Simulation summary

When beta-TaLi3O4 [C2/c] is calculated with r2SCAN, the separation between the STH level and the top of the valence band is 2.38 eV and the energy gain upon hole self-trapping is 0.82 eV. We ran r2SCAN on Ti2TaSn2C2 [P-3m1] and found that its atomic volume is 15.3 Å³ per atom. We ran r2SCAN+rVV10 on SnHgCs2S4 [Pbca] and found that its calculated Eg is 2.42 eV. We ran r2SCAN on a (001)-oriented surface of Si2O3S2 [C2/c] (remark: may be polar) and found that its surface energy per unit area is 0.71 J/m².